| Formula | Space group | Method | Remark | Energy of mixing from CuPSe and AgPSe in the Pnma structure [meV/atom] |
|---|---|---|---|---|
| monoclinic CuAg3P4Se4 | Pm, #6 | DFT (PBEsol) | - | 6.939 |
| Cu3AgP4Se4 | Pm | r2SCAN-L | doubtful: it includes the strain energy of another functional's geometry | 10.87 |